DFT results

We ran PBEsol on MgZrIrIn in No. 216 (remark: doubtful) and found that its ⟨ε∞⟩ is 20.33 and its orientationally averaged refractive index in the long-wavelength limit is 4.509.

When PbZnSeTe in No. 9 is calculated with PBEsol (remark: doubtful), the ⟨ε∞⟩ is 14.16 and the orientationally averaged refractive index in the long-wavelength limit is 3.763.

When NaCu3Se2 in No. 164 is calculated with PBEsol (remark: doubtful), the ⟨ε∞⟩ is 7.990 and the orientationally averaged refractive index in the long-wavelength limit is 2.827.

We ran PBEsol on orthorhombic barium indate (+1% (001) biaxial strain) (remark: doubtful) and found that its ⟨ε∞⟩ is 4.694 and its orientationally averaged refractive index in the long-wavelength limit is 2.167.

We ran PBEsol on NaMg2InSe4 in No. 121 and found that its ⟨ε∞⟩ is 5.118 and its orientationally averaged refractive index in the long-wavelength limit is 2.262.

We ran r2SCAN+D3(BJ)-ATM on Zn6GeO8 in Fm-3m and found that its ⟨ε∞⟩ is 4.217, its orientationally averaged refractive index in the long-wavelength limit is 2.054 and its birefringence Δn (ne − no) is 0.000.

We ran EV93 on BaMg2H6 in P4/mmm and found that its ⟨ε∞⟩ is 3.436, its orientationally averaged refractive index in the long-wavelength limit is 1.854 and its birefringence Δn (ne − no) is -0.120.

We ran PBEsol on ScLu2TaO7 in No. 63 and found that its ⟨ε∞⟩ is 5.076 and its orientationally averaged refractive index in the long-wavelength limit is 2.253.

When In3AsS3 in No. 8 is calculated with r2SCAN+D4 (remark: doubtful), the ⟨ε∞⟩ is 6.599 and the orientationally averaged refractive index in the long-wavelength limit is 2.569.

We ran r2SCAN on RbAlS2 in No. 15 and found that its ⟨ε∞⟩ is 3.228 and its orientationally averaged refractive index in the long-wavelength limit is 1.797.

We ran PBEsol on BaSrZr2O6 in No. 146 and found that its ⟨ε∞⟩ is 4.192, its orientationally averaged refractive index in the long-wavelength limit is 2.047 and its birefringence Δn (ne − no) is -0.108.

When Bi2STeCl2 in No. 156 is calculated with LDA (remark: doubtful), the ⟨ε∞⟩ is 9.348 and the orientationally averaged refractive index in the long-wavelength limit is 3.057.

When Mg2CdZnS4 in No. 111 is calculated with r2SCAN, the ⟨ε∞⟩ is 4.540, the orientationally averaged refractive index in the long-wavelength limit is 2.131 and the birefringence Δn (ne − no) is -0.028.

We ran LDA on barium metaphosphate in No. 162 (in the unit cell of RaP2O6) and found that its ⟨ε∞⟩ is 3.261, its orientationally averaged refractive index in the long-wavelength limit is 1.806 and its birefringence Δn (ne − no) is 0.026. As measured, unstrained BaP2O6 (amorphous) has a refractive index of 1.5899 (at 546.1 nm).

When Cd4SSe2Te in No. 82 is calculated with r2SCAN (remark: doubtful), the ⟨ε∞⟩ is 6.613 and the orientationally averaged refractive index in the long-wavelength limit is 2.571.

We ran PBEsol on NaSrBi in No. 216 (remark: doubtful) and found that its ⟨ε∞⟩ is 7.911, its average κL at 300 K is 2.663 W/m·K, its orientation-averaged phonon thermal conductivity at 300 K for isotopically pure material is 2.665 W/m·K and its orientationally averaged refractive index in the long-wavelength limit is 2.813.

When K3AgCl4 in Cmmm is calculated with LDA, the ⟨ε∞⟩ is 2.864 and the orientationally averaged refractive index in the long-wavelength limit is 1.692.

When Mg2AsSbO6 in No. 148 is calculated with r2SCAN, the ⟨ε∞⟩ is 4.785, the orientationally averaged refractive index in the long-wavelength limit is 2.188 and the birefringence Δn (ne − no) is 0.190.

We ran PBEsol on CsSnSb in No. 156 (remark: doubtful) and found that its ⟨ε∞⟩ is 14.72 and its orientationally averaged refractive index in the long-wavelength limit is 3.837.

When chalcopyrite magnesium silicon arsenide is calculated with PBEsol (remark: doubtful), the ⟨ε∞⟩ is 10.27 and the orientationally averaged refractive index in the long-wavelength limit is 3.205.

When InAl4SbAs4 in No. 44 (+1% (001) biaxial strain) is calculated with r2SCAN+D3(BJ)-ATM, the ⟨ε∞⟩ is 9.414 and the orientationally averaged refractive index in the long-wavelength limit is 3.068.

When MgZn2Te3 in Cmc21 is calculated with r2SCAN+D3(BJ), the ⟨ε∞⟩ is 6.611 and the orientationally averaged refractive index in the long-wavelength limit is 2.571.

We ran r2SCAN on BaSrO4 in No. 65 and found that its ⟨ε∞⟩ is 3.236 and its orientationally averaged refractive index in the long-wavelength limit is 1.799.

We ran PBEsol on BeAl2SiP4 in No. 121 (remark: doubtful) and found that its ⟨ε∞⟩ is 9.036 and its orientationally averaged refractive index in the long-wavelength limit is 3.006.

When Cs2Rb2AuIBr2 in Cmmm is calculated with PBEsol, the ⟨ε∞⟩ is 2.983 and the orientationally averaged refractive index in the long-wavelength limit is 1.727.

We ran r2SCAN+D4 on Ca3SiO5 in P-43m and found that its ⟨ε∞⟩ is 3.116, its orientationally averaged refractive index in the long-wavelength limit is 1.765 and its birefringence Δn (ne − no) is 0.000. Experiment gives Ca3SiO5 (alite) a refractive index of 1.718 (at 589 nm). Experiment gives Ca3SiO5 (phase not stated) a size of the birefringence of 0.009.

We ran LDA+U on SrGeV2O8 in P-3 and found that its ⟨ε∞⟩ is 3.948, its orientationally averaged refractive index in the long-wavelength limit is 1.987 and its birefringence Δn (ne − no) is -0.064.

We ran EV93 on TaPtAl in No. 216 (remark: doubtful) and found that its ⟨ε∞⟩ is 21.44 and its orientationally averaged refractive index in the long-wavelength limit is 4.630.

When Cs2BaCl2Br2 in No. 139 is calculated with r2SCAN, the ⟨ε∞⟩ is 2.416, the orientationally averaged refractive index in the long-wavelength limit is 1.554 and the birefringence Δn (ne − no) is 0.034.

We ran PBEsol on K2MgSnTe4 in No. 121 (remark: doubtful) and found that its ⟨ε∞⟩ is 7.650 and its orientationally averaged refractive index in the long-wavelength limit is 2.766.

When PbCd3Se2Te2 in No. 38 is calculated with AK13, the ⟨ε∞⟩ is 7.090 and the orientationally averaged refractive index in the long-wavelength limit is 2.663.

We ran PBEsol on Zn4As2IBr in No. 82 (remark: doubtful) and found that its ⟨ε∞⟩ is 7.882 and its orientationally averaged refractive index in the long-wavelength limit is 2.807.